| formula | space group | theory | result |
|---|---|---|---|
| Rb$_{2}$LiCaBr$_{5}$ | Cmc2$_{1}$ | r2SCAN+rVV10 | unsigned quadrupole coupling constant (QCC) of Ca 1.49 MHz; highest NQR transition frequency for Ca 0.290 MHz |
| LiCaN | Pnma | r²SCAN | unsigned quadrupole coupling constant (QCC) of Ca 3.22 MHz; highest NQR transition frequency for Ca 0.687 MHz; V$_{zz}$ at the N nucleus 1.14 ×10²¹ V/m²; η of the EFG at N 0.33; unsigned quadrupole coupling constant (QCC) of N 0.563 MHz; highest NQR transition frequency for N 0.468 MHz |
| KNaNp$_{2}$Br$_{8}$ | P$\bar{1}$ | r2SCAN+U | unsigned quadrupole coupling constant (QCC) of Na 2.00 MHz; highest NQR transition frequency for Na 1.01 MHz |
| Sr2InZrO6 | P21/c | r²SCAN | unsigned quadrupole coupling constant (QCC) of In 23.0 MHz; highest NQR transition frequency for In 3.68 MHz; V$_{zz}$ at the Zr nucleus 1.07 ×10²¹ V/m²; η of the EFG at Zr 0.07; unsigned quadrupole coupling constant (QCC) of Zr 4.54 MHz; highest NQR transition frequency for Zr 1.36 MHz |